DFT results

Task: estimate the DFT-PBEsol result for the band of the Si-O stretch of O bonded to Hf and Si (one mode per cell) at the reacting site before the step O-H* + O-Hf(OH)3* → (O)2Hf(OH)2* + H2O (earlier: HfCl4 binds at O-H and loses Cl as HCl, then H2O replaces the grafted group's Cl with OH, releasing HCl (three times)) on a-SiO<sub>2</sub> surface at a coverage of 4.1 OH/nm² (1.5 nm² cell) (remark: not checked against measurements; one small patch, and a learned potential made the glass; rough, from few k-points).
Answer: per-cell infrared absorption intensity summed over x and y in the surface plane 490 km/mol